DFT results

DFT-PBEsol run on B3-type AlN with cation-site occupancies of 12.5% Li and 25% Si, stress-free, one quasi-random Al30Si12Li6N48 cell (remark: not checked against measurements) finished: lattice constant a = 4.334 Å
r²SCAN+rVV10 run on layered hexagonal (held flat) ZnO with Be on 25% of the cation sites, clamped to the wurtzite phase's (0001) plane at -1% biaxial strain, one quasi-random Zn36Be12O48 cell (remark: not checked against measurements) finished: lattice constant a = 3.058 Å, lattice constant c = 5.148 Å
DFT-PBEsol run on Mg-substituted wurtzite ZnS (50% cation-site substitution), stress-free, one quasi-random Zn24Mg24S48 cell (remark: not checked against measurements) finished: lattice constant a = 3.900 Å, lattice constant c = 6.330 Å
DFT (r2SCAN) run on Pca2₁ Hf0.5Zr0.5O2 with 6.25% Ba on cation sites, compensated by vacancies on 3.12% of O sites, (001) film at 0% biaxial strain, one quasi-random Hf15Zr15Ba2O62 cell (remark: not checked against measurements) finished: lattice constant a = 5.313 Å, lattice constant b = 5.051 Å, lattice constant c = 5.138 Å
DFT (LDA) run on (Ta, Li) co-doped anatase TiO2 (3 Ta_Ti + 1 Li_Ti in 16 f.u.), lowest arrangement found, stress-free, space group Pmm2, the ideal anatase cell's axes a ≤ b (remark: not checked against measurements) finished: lattice constant a = 3.764 Å, lattice constant b = 3.793 Å, lattice constant c = 9.515 Å, volume per formula unit = 33.96 Å³
DFT (LDA) run on h-BN-like AlN with 6.25% Zr and 2.08% compensating vacancies on the cation sublattice, constrained to be planar, clamped to the wurtzite phase's (0001) plane at +3% biaxial strain, one quasi-random Al44Zr3N48 cell (remark: not checked against measurements) finished: lattice constant a = 3.228 Å, lattice constant c = 4.246 Å
r²SCAN+rVV10 run on perovskite CaTiO3 with 4 Nd for Ca and 4 Al for Ti in 8 formula units, one quasi-random cell, stress-free, space group P1, pseudocubic axes a ≤ b ≤ c (remark: not checked against measurements) finished: lattice constant a = 3.773 Å, lattice constant b = 3.788 Å, lattice constant c = 3.794 Å, volume per formula unit = 54.22 Å³
DFT-PBEsol run on Ca- and Ta-codoped o-Hf0.5Zr0.5O2 (Pca2₁), Ca at 3.12% and Ta at 6.25% of the cation sublattice, stress-free, one quasi-random Zr15Hf14Ta2CaO64 cell (remark: not checked against measurements) finished: lattice constant a = 5.244 Å, lattice constant b = 5.032 Å, lattice constant c = 5.058 Å
RPBE run on AuSn (space group P63/mmc), NiAs-type structure finished: lattice constant a = 4.461 Å, lattice constant c = 5.725 Å; vs expt.: a = 4.35, c = 5.55 Å (NiAs type (B8))
DFT (r2SCAN) run on zinc blende Al0.67Sc0.33N with C on 2.08% of the anion sites and O on 2.08% of the anion sites, stress-free, one quasi-random Al32Sc16CN46O cell (remark: not checked against measurements) finished: lattice constant a = 4.540 Å
DFT (LDA) run on AlN with dual cation substitution by Zn (12.5%) and Ge (12.5%) in the layered-hexagonal (h-BN-type) phase, layers held planar, stress-free, one quasi-random Al36Zn6Ge6N48 cell (remark: not checked against measurements) finished: lattice constant a = 3.286 Å, lattice constant c = 4.226 Å
DFT (r2SCAN) run on rock-salt ZnO co-doped with 25 at.% Na and 25 at.% In (cation basis), stress-free, one quasi-random Zn24Na12In12O48 cell (remark: not checked against measurements) finished: lattice constant a = 4.449 Å
RPBE run on Ga2O3 (space group R-3c), corundum-type structure finished: lattice constant a = 5.102 Å, lattice constant c = 13.761 Å; vs expt.: a = 4.982, c = 13.439 Å (corundum)
r²SCAN+rVV10 run on rock-salt AlN co-doped with 16.7 at.% Mg and 16.7 at.% Ge (cation basis), stress-free, one quasi-random Al32Mg8Ge8N48 cell (remark: not checked against measurements) finished: lattice constant a = 4.096 Å
DFT-PBEsol run on layered hexagonal (held flat) AlN with Mg on 8.33% of the cation sites and Zr on 8.33% of the cation sites, clamped to the wurtzite phase's (0001) plane at 0% biaxial strain, one quasi-random Al40Mg4Zr4N48 cell (remark: not checked against measurements) finished: lattice constant a = 3.183 Å, lattice constant c = 4.479 Å
DFT (r2SCAN) run on Pca2₁ ZrO2 with 12.5% Ga on cation sites, compensated by vacancies on 3.12% of O sites, (111) film at 0% biaxial strain, one quasi-random Zr28Ga4O62 cell (remark: not checked against measurements; the polar phase is strongly distorted) finished: lattice constant a = 5.281 Å, lattice constant b = 5.038 Å, lattice constant c = 5.111 Å
DFT (LDA) run on yttrium-doped zinc blende ZnO, 12.5% of cation sites, with vacancy compensation on 6.25% of cation sites, stress-free, one quasi-random Zn39Y6O48 cell (remark: not checked against measurements) finished: lattice constant a = 4.504 Å
DFT (r2SCAN) run on GaN with dual cation substitution by Sr (12.5%) and Sn (12.5%) in the layered-hexagonal (h-BN-type) phase, layers held planar, stress-free, one quasi-random Ga36Sr6Sn6N48 cell (remark: not checked against measurements) finished: lattice constant a = 3.464 Å, lattice constant c = 4.872 Å
DFT (LDA) run on Si- and Ce-codoped o-HfO2 (Pca2₁), Si at 3.12% and Ce at 3.12% of the cation sublattice, stress-free, one quasi-random Hf30SiCeO64 cell (remark: not checked against measurements) finished: lattice constant a = 5.195 Å, lattice constant b = 4.975 Å, lattice constant c = 5.001 Å
DFT-PBEsol run on perovskite SrHfO3 with 1 Bi for Sr and 1 Na for Sr in 8 formula units, lowest arrangement found, stress-free, space group P1, pseudocubic axes a ≤ b ≤ c (remark: not checked against measurements; functionals give different space groups) finished: lattice constant a = 4.055 Å, lattice constant b = 4.062 Å, lattice constant c = 4.066 Å, volume per formula unit = 66.96 Å³, mean bond angle at the anions that join octahedra = 154.6 degrees, largest deviation of a cell angle from 90° = 0.7 degrees
DFT-PBEsol run on AlN with dual cation substitution by Be (12.5%) and Ti (12.5%) in the layered-hexagonal (h-BN-type) phase, layers held planar, stress-free, one quasi-random Al36Be6Ti6N48 cell (remark: not checked against measurements) finished: lattice constant a = 3.279 Å, lattice constant c = 4.182 Å
DFT (r2SCAN) run on zinc blende GaN with Mg on 25% of the cation sites and Ge on 25% of the cation sites, stress-free, one quasi-random Ga24Mg12Ge12N48 cell (remark: not checked against measurements) finished: lattice constant a = 4.530 Å
DFT-PBEsol run on B3-type AlN with cation-site occupancies of 4.17% Ga and 4.17% Lu, stress-free, one quasi-random Al44Ga2Lu2N48 cell (remark: not checked against measurements) finished: lattice constant a = 4.411 Å
DFT (r2SCAN) run on AlN with dual cation substitution by Sr (4.17%) and Zr (4.17%) in the layered-hexagonal (h-BN-type) phase, layers held planar, stress-free, one quasi-random Al44Sr2Zr2N48 cell (remark: not checked against measurements) finished: lattice constant a = 3.350 Å, lattice constant c = 4.254 Å